[DFT-r2SCAN] ZrScN (space group P-6m2, No. 187), +1.5% equibiaxial strain in (11-20), other strain components zero (remark: without LO-TO splitting): highest zone-center phonon = 524 cm-1
[DFT-PBEsol] β-MoGe2 (space group I4/mmm), +0.8% uniaxial strain along [001] (remark: without LO-TO splitting): highest zone-center phonon = 262 cm-1
[DFT-r2SCAN] B19 PtV (remark: without LO-TO splitting): highest zone-center phonon = 256 cm-1
[DFT-PBEsol] CuNb₃N (space group Pm-3m, No. 221) (remark: without LO-TO splitting): highest zone-center phonon = 692 cm-1
[DFT-r2SCAN] SrCaS6 (space group P-4) (remark: without LO-TO splitting): highest zone-center phonon = 466 cm-1
[SevenNet-l3i5 (machine-learned potential)] Au₅Pd (space group Cmmm, No. 65) (remark: without LO-TO splitting): highest zone-center phonon = 132 cm-1
[DFT-PBEsol] Cu₃Rh₂ (space group I4/mmm, No. 139), at 4 gigapascals (remark: without LO-TO splitting): highest zone-center phonon = 265 cm-1
[DFT-r2SCAN] Ga₂ZnTe₄ (space group P-42m, No. 111) (remark: without LO-TO splitting): highest zone-center phonon = 228 cm-1